Simulation summary

Q: What does RPBE//rev-vdW-DF2 give for adsorbed C2H5 splitting into adsorbed CH3 and CH2 on the C54-TiSi2(131) slab (Si/Ti-terminated, axes a < b < c) (remark: not checked against measurements)?
A: The reaction energy (each species adsorbed separately) is 0.03 eV.

Q: What does r2SCAN+rVV10//rev-vdW-DF2 give for the reaction SiH3N(CH3)2* → N(CH3)2* + SiH3* on Si-terminated TaSi2(10-12) precovered with 15.7 F per nm² (1.53 nm² cell) (remark: the same calculation in rev-vdW-DF2 missed its lab check on clean surfaces' barriers; the layer has a lower arrangement that the search missed; the barrier may be too high, as the path starts above the reactants' lowest state; the surface itself rearranges; counts from the reactant's rearranged layer; the top may be too high, as its layer is in a higher form than the reactant's; the search may have missed a lower arrangement of the layer; may include a further rebuilding of the surface; only an estimate, as no saddle converged; it binds differently on the clean surface)?
A: The energy of the transition state less that on the clean surface, both relative to the gas is 2.67 eV.

Task: estimate the ωB97M-V/C-PCM//B3LYP-D4 result for the NH3-promoted aqueous-phase hydrolysis of the Sn-O linkage in the Sn(OH)3-OSn(OH)3 cluster representing SnO2 (hydrolytic pathway, 1 M etchant, 3 added explicit waters) (remark: this method missed its lab check; the change with temperature is unreliable; the metal has fewer neighbors than in many solids, so may react far more easily than its film; the metal may hold too few waters; ωB97M-V's barriers on metals are below measured ones; forms with a further bridge, which can be much lower, were left out).
Answer: log10 of the Eyring rate per bond in s⁻¹ (80 °C, 1 mol/L of etchant) 6.1

Task: estimate the r2SCAN result for an O atom (bonded to 2 In and 2 Zn; 2.77 Å from the defect) at an O vacancy (charge +2; the missing O was bonded to 2 In and 1 Zn; nearest metals Zn at 2.1 Å, In at 2.4 Å, In at 2.8 Å, Zn at 3.1 Å and Zn at 3.1 Å) in amorphous In-Ga-Zn-O (In:Ga:Zn = 2:1:3) (remark: not checked against measurements; a learned potential made the glass; includes a lasting rearrangement of the glass; without the cell's charged background, about 0.2 eV higher per unit of positive charge; with the core hole its sign may differ).
Answer: initial-state O 1s binding-energy shift (relative to its element's mean in the defect-free film) 0.07 eV and initial-state O 1s binding-energy shift (relative to the same atom without the defect) 0.26 eV

Q: What does rev-vdW-DF2 give for the band of the O-H stretch of weakly hydrogen-bonded OH bonded to Si (the lower in wavenumber of 2 such; one mode per cell) at the reacting site after the step O-SiMe3* + ZnEt2 → O-ZnEt* + SiMe3Et (earlier: SiMe3(NMe2) binds at O-H and loses NMe2 as HNMe2) on (101)-oriented alpha-cristobalite SiO2 with 4.9 Q3 Si-OH surface sites per nm² (cell covering 1.6 square nanometres) (remark: the product may have lower forms)?
A: The mean length of the stretching bonds is 0.981 Å.

Task: estimate the HISS result for oxygen-vacancy–fluorine complex near the interface of an amorphous SiO2 film on amorphous InGaZnO4 (z = 0.1 Å into amorphous SiO2, with z = 0 at interface 2) (remark: one site in one model; the glass itself may hold the carrier; the same calculation in HSE06 missed its lab check).
Answer: transition level above valence band of amorphous InGaZnO4 (+1/-1) 3.47 eV

Task: estimate the optB88-vdW//rev-vdW-DF2 result for the reaction AlClI3* → AlClI2* + I* on Al/Cu-terminated θ-CuAl2(101) (remark: this method puts whole depositions too far uphill).
Answer: reaction energy (each species adsorbed separately) -0.78 eV

Q: What does RPBE//rev-vdW-DF2 give for the dissociation of adsorbed AlH(CH3)2F into adsorbed Al(CH3)2F and H on the Al/Ru-terminated RuAl(110) surface (remark: the saddle has no imaginary mode on a rigid slab; the saddle is mainly another motion than the bond's breaking)?
A: The activation barrier from the adsorbed reactant is 0.01 eV.

Q: What does r2SCAN+rVV10 give for EtSH adsorbed on bare TaC(100) (coverage 0.78 per nm², intact)?
A: The net Bader charge on the adsorbate is 0.01 e and the work function change on adsorption is -0.57 eV.

Task: estimate the LDA result for the ZrSSe-on-HfSe2 bilayer, AbC BcA stacked, with the ZrSSe layer ordered S-Zr-Se upward (stacking written from the bottom layer up, anion sites capitalized, lattice mismatch fully accommodated by strain) (remark: not checked against measurements; rough, as the gap is nearly or fully closed).
Answer: energy relative to AbC AbC stacking 42.53 meV per unit cell, interlayer spacing between the facing atomic planes 3.015 Å, electrostatic potential step (vacuum above minus below) -142.8 mV, interlayer shear mode of rigid layers 7.3 cm-1 and interlayer breathing mode of rigid layers 30.6 cm-1

Q: What does DD-RSH-CAM give for rhenium substituting for zirconium in HfZrO4 (Cmmm)?
A: The distance from the Re atom to its nearest neighbour, O (charge -3) is 2.08 Å and the displacement of the Re atom from the lattice site (charge -3) is 0.26 Å.

Task: estimate the HSE06 result for a gallium vacancy defect next to selenium substituting for arsenic in zinc-blende GaAs (F-43m) (lowest-energy configuration for each charge state) (remark: it may have changed its form).
Answer: change in formation energy at -2% biaxial strain in the (001) plane in the most favourable orientation (charge -1, Fermi level at the valence band top) -318 meV

Q: What does DD-RSH-CAM give for nitrogen substituting for sulfur in Zn4SeS3 (P-43m) (ordered alloy)?
A: The distance from the N atom to its nearest neighbour, S (charge +3) is 1.68 Å, the displacement of the N atom from the lattice site (charge +3) is 0.94 Å, the distance from the N atom to its nearest neighbour, S (charge +2) is 1.66 Å, the displacement of the N atom from the lattice site (charge +2) is 1.20 Å, the distance from the N atom to its nearest neighbour, Se (charge +1) is 1.97 Å and the displacement of the N atom from the lattice site (charge +1) is 1.10 Å.

Q: What does HSE06 on r2SCAN geometries give for Ga_Al at the perfect basal screw dislocation in AlN (P63mc) (Burgers vector 1/3⟨11-20⟩, line along ⟨11-20⟩, core structure: shuffle set, in the middle of a six-membered ring, one defect per 12.4 Å of line) (remark: not checked against measurements)?
A: The most stable charge state (at the core, Fermi level at mid-gap) is 0.00 e, the most stable charge state (in the bulk, Fermi level at mid-gap) is 0.00 e and the transition level above the bulk valence band (0/-2, at the core) is 4.70 eV.

Q: What does LAK on r2SCAN geometries give for an O atom (bonded to 1 In and 3 Zn at 1.95 to 2.26 Å) in amorphous In-Zn oxide (In:Zn = 1:2) (defect-free, quenched sample 7) (remark: such values missed their lab check; a learned potential made the glass; the sign means little, as η is near 1)?
A: The quadrupole coupling C_Q of ¹⁷O is -2.65 MHz.

Q: What does HSE06 at r2SCAN's lattice give for a sulfur-on-zinc antisite defect in sphalerite (ZnS) (charge +1, Cs but nearly C2v symmetry, local vibrational mode: the highest of 3)?
A: The harmonic wavenumber (64-site cell, one k-point) is 437 cm-1.

Q: What does r2SCAN on r2SCAN+rVV10 geometries give for a surface Hf atom (bonded to 6 O, and to 2 F of the adsorbate; 1.3 Å below the adsorbate-free surface's top heavy atom) beside reacted XeF2 (split into Xe (with no bond to the surface) and 2 × F (on Hf)) on hydroxylated (001) surface of monoclinic HfO2 with 7.6 bridging OH groups per nm² (adsorbed at an areal density of 0.95/nm²) (remark: other products may be lower)?
A: The Bader charge of Hf (ground state) is 2.73 e and the Bader charge of Hf (with the core hole, counting its charge) is 2.90 e.

Task: estimate the r2SCAN+rVV10//rev-vdW-DF2 result for the dissociation of adsorbed CH3CH2CH2CH into adsorbed CH3CH2CH2C and H on the Co/Si-terminated CoSi2(110) surface (remark: not checked against measurements).
Answer: reaction energy (each species adsorbed separately) 0.23 eV

Task: estimate the rev-vdW-DF2//r2SCAN+rVV10 result for the etch step (*Ge)GeI3 + I(g) → *Ge• + GeI4(g) (I• breaking the last Ge-Ge back bond) on Ge(111) with one H on each top Ge atom (simulation cell with a 1.25 nm² cross-section parallel to the surface) (remark: r2SCAN+rVV10 missed its lab check on barriers; a barrierless path may exist; its electronic state is in doubt; other bonds change too; semilocal DFT tends to lower or remove radicals' barriers).
Answer: reverse barrier (from the adsorbed products) 0.81 eV

Q: What does HSE06 give for oxygen vacancy (V_O) in the vicinity of the HfSiO4/Si(001) interface (7.1 Å inside amorphous HfSiO4 from interface 1 between HfSiO4 and the upper (001) surface of Si, site with 2 Hf + 1 Si coordination) (remark: one site in one model; one charge is only metastable; a nearby site is lower; a lower state of another sort isn't counted; not converged with the cell's size; a lower structure may be missing; this method missed its lab check)?
A: The transition level above valence band of Si (+2/+1) is 1.90 eV, the transition level below conduction band of Si (+2/+1) is -0.77 eV, the transition level above valence band of amorphous HfSiO4 (+2/+1) is 4.83 eV and the transition level below conduction band of amorphous HfSiO4 (+2/+1) is 1.06 eV.

Q: What does r2SCAN on HSE06 geometries give for B on Si's site next to Mg on Si's site in β-Si3N4 (P63/m) (charge -2, spin 1/2, about Cs symmetry, nucleus: B with 4 N at 1.56 to 1.63 Å, part of the defect, 1.56 Å from the atom with the most spin)?
A: The quadrupole coupling eQVzz/h of ¹¹B is 0.40 MHz and the net spin on the atom (in its Voronoi cell) is -0.013 electrons.

Task: estimate the LC-ωPBE-D3(BJ)/SMD//B3LYP-D4 result for the aqueous cleavage of the Si-C bond of Si(OH)2-CH2 in the ring Si(OH)2CH2(SiH2CH2) (a cluster model of SiC or SiCO) by water (in neat water with 3 additional explicit waters, direct route without adduct formation) (remark: this method missed its lab check).
Answer: Gibbs energy of the reactant complex relative to the separated reactants (25 °C) 15.4 kJ/mol, Gibbs energy of the transition state relative to the separated reactants (Si-O forms, Si-C breaks and 4 H transfers, 25 °C) 132.4 kJ/mol and Gibbs energy of the product complex relative to the separated reactants (25 °C) -144.9 kJ/mol

Task: estimate the rev-vdW-DF2 result for the dissociation of adsorbed Rh(CH2CHCH2)(CO)2 into adsorbed Rh(CH2CHCH)(CO)2 and H on Rh(100) (remark: it probably has a faster way to split).
Answer: C-H distance in the transition state (breaking bond) 1.62 Å, magnitude of the transition state's imaginary frequency (rigid slab) 782 cm-1, net Bader charge on the adsorbate in the transition state -0.53 e and zero-point correction to the forward barrier -0.13 eV

Task: estimate the r2SCAN on r2SCAN+rVV10 geometries result for an O atom (bonded to H and C, and to Zn of the surface; donating an H bond to O) of intact adsorbed HCOOH on hydroxylated wurtzite ZnO(0001) (5.6 bridging OH/nm²) (adsorbed at an areal density of 0.92/nm²) (remark: the slab has an unscreened polarization field; at best metastable, as a reacted form is lower; a bond of the surface opens).
Answer: Bader charge of O (ground state) -1.21 e, Bader charge of O (with the core hole, counting its charge) -0.75 e and adsorbate's gain of Bader electrons with the core hole (which overstates the charge transfer) 0.33